First-principles data

crystal & space group & system & experimental value & theory & result \\
\hline
LaPd2Al3 & P6/mmm & (11-21)-oriented surface & - & DFT (r2SCAN) & surface energy σ 1.44 J/m2 \\
mullite-type Bi2Fe4O9 & - & - & - & DFT (r2SCAN) & G 45 GPa; Young modulus 115 GPa \\
Ga2GeS & I-42d & - & - & the study of doping limits (r²SCAN, against HSE06's band edges) & Fermi-level limit for hole doping, measured upward from the top of the valence band 0.21 eV; n-type Fermi-level limit below E_C 0.29 eV \\
Zr3Ag & Pm-3m & - & - & DFT (r2SCAN) & formation energy per atom 0.07 eV atom⁻¹ \\
NaCaYMoO6 & P2_1 & - & - & hybrid DFT (HSE06) & theoretical direct band gap 4.16 eV \\
SnF3 & Fm-3m & - & - & hybrid DFT (HSE06) & theoretical direct band gap 4.89 eV; theoretical E_g (with SOC) 4.30 eV; ρ_calc 3.50 g/cm³; energy relative to the most stable decomposition products -28 meV per atom \\
Sr4Pt & Cmce & - & - & r²SCAN+rVV10 & mean atomic volume 45.1 Å^3/atom \\
MgFeO(BO3) & Pnma & - & - & PBEsol, on the structure from r²SCAN+U, of the electrons alone, at long wavelengths & refractive index n (PBEsol) 2.762; PBEsol birefringence 1.041 \\
K2Hf2S5 & C2/c & - & - & HSE06, with r²SCAN's spin-orbit correction & theoretical band gap energy E_g of the photodiode material 3.05 eV \\
Mg2PdIn & F-43m & - & - & DFT (r2SCAN) & formation energy per atom -0.40 eV atom⁻¹ \\
KTaO(P2O7) & P2_1/c & - & - & DFT (r2SCAN) & ρ_calc 3.80 g/cm³; energy relative to the most stable decomposition products 32 meV per atom; cohesive energy E_c 5.83 eV atom⁻¹ \\
Ho2Rh3Sn5 & Cmc2_1 & - & - & linear response in r²SCAN & electron-phonon coupling strength 0.38 \\
T′-Sm2CuO4 & I4/mmm & - & - & r²SCAN with the gap of HSE06, with independent particles & imaginary part of the film's refractive index at 193 nm 0.35; refractive index n of the film at 193 nm 2.27; thickness for OD 3 at 193 nm 293 nm \\
MgCdBe2Se4 & I-42m & (1 0 2)-oriented surface & - & r²SCAN+rVV10 & surface energy σ 0.53 J/m2 \\
Pb2ZrTiO6 & P4mm & - & - & DFT (r2SCAN) & formation energy per atom -2.63 eV atom⁻¹ \\
Ga3O3(AsO4) & R3m & - & - & r²SCAN+rVV10 & mean atomic volume 11.5 Å^3/atom \\
CaY2O4 & Pnma & - & - & PBE0 & mean atomic volume 13.8 Å^3/atom \\
karrooite (MgTi2O5) & Cmcm & - & band gap 3.4 eV (pseudobrookite) & DD-RSH-CAM & theoretical E_g 6.02 eV \\
La2Rh3Bi2 & I213 & - & - & r²SCAN+rVV10, from the Fermi surface & ⟨ω_p⟩ 1.50 eV \\
SiPN3 & P2_1 & temperature: 300 & - & Boltzmann equation in PET-MAD, on a structure that the potential relaxed and DFT didn't & MLIP-BTE ⟨κ_lat⟩ at room temperature 94.31 W m⁻¹ K⁻¹; phonon thermal conductivity in the direction of highest conductivity at room temperature from Boltzmann transport calculations with an ML potential 103.99 W m⁻¹ K⁻¹; lattice contribution to the thermal conductivity at room temperature, minimized over direction (Boltzmann equation, ML interatomic potential) 83.66 W m⁻¹ K⁻¹; lattice thermal conductivity anisotropy ratio κ_max/κ_min at room temperature (BTE, machine-learned potential) 1.24; directionally averaged lattice thermal conductivity κ_L of the isotopically pure crystal at room temperature from the phonon BTE with an ML potential 95.01 W m⁻¹ K⁻¹; average fractional linewidth Γ/ω at room temperature from the phonon BTE with an ML potential 0.37 % \\
FeIrO4 & Cmmm & temperature: 300, mass of: Ir, mass: 56.0 & - & Boltzmann equation in the hybrid HSE06, with Ir's mass set to 56 & phonon ⟨Γ/ω⟩ at room temperature (HSE06, BTE, modified mass for one element) 1.20 %; κ_C/(κ_P + κ_C) at room temperature (phonon BTE, HSE06, mass substitution on one element) 1.00 %; four-phonon scattering fraction for heat-carrying phonons at room temperature (BTE, HSE06, one element's mass changed) 6.0 %; MFP above which phonons carry half of the heat at room temperature (HSE06 Boltzmann transport, mass of one element altered) 43.9 nm \\
MgHg3Se4 & P-43m & - & - & Boltzmann equation in r²SCAN & average frequency-normalised phonon linewidth at room temperature (Boltzmann transport, r2SCAN) 10.38 % \\
Ca6Al2O & C2/m & - & - & r²SCAN, from the optical spectrum & free-carrier plasma energy 2.62 eV \\
Sr3P2O2S6 & C2/m & - & - & a calculation of effective masses (r²SCAN on HSE06's structure, without spin-orbit coupling) & m*_DOS,e 1.12 m₀; DOS effective mass m_d* for holes 3.04 m₀; direction-averaged hole mass 1.38 m₀; minimum energy separation to the next conduction band for states near the CBM 0.73 eV; m*_e along the lightest axis 0.43 m₀; maximum directional electron effective mass 5.49 m₀ \\
TmBO3 & Ama2 & - & - & at 0 K, r²SCAN & maximum r_ij^S 3.14 pm/V; maximum ratio of clamped n³r to the dielectric constant in the field direction 1.90 pm/V; maximum clamped electro-optic figure of merit n³r 19.8 pm/V \\
MgCdTeS & R3m & (11-20)-oriented surface & - & r²SCAN+rVV10 & surface energy σ 0.37 J/m2 \\
Rb4CuSi2O7 & P-1 & - & - & r²SCAN+U & theoretical E_g 2.17 eV \\
Sn2IF3 & C222_1 & - & - & hybrid DFT (HSE06) & theoretical direct band gap 3.56 eV; theoretical E_g (with SOC) 3.27 eV; ρ_calc 4.75 g/cm³; energy relative to the most stable decomposition products -2 meV per atom \\
KZn2(BO3)Br2 & R32 & - & - & Boltzmann equation in r²SCAN & r2SCAN BTE coherent share of κ_lat at room temperature 15.00 %; κ_L,max/κ_L,min at room temperature (r2SCAN, BTE) 1.91; smallest principal value of the lattice thermal conductivity tensor at room temperature from the Boltzmann transport equation with r²SCAN 0.68 W m⁻¹ K⁻¹; average frequency-normalised phonon linewidth at room temperature (Boltzmann transport, r2SCAN) 4.40 %; r2SCAN direction-averaged lattice thermal conductivity κ_L at room temperature 1.09 W m⁻¹ K⁻¹ \\
BaMo2O4(AsO4)2 & P2_1/c & - & - & DFT (r2SCAN) & mean atomic volume 14.6 Å^3/atom \\
Li2HgSiSe4 & I-42m & - & - & DFT (r2SCAN) & mean atomic volume 24.0 Å^3/atom \\
Hf4AlP & P4/mcc & spin-orbit: if heavy & - & Ziman's formula (on r²SCAN's electron-phonon coupling, with PBEsol's spin-orbit correction) & phonon-limited temperature coefficient of resistivity α (300 K) 0.366 % per K \\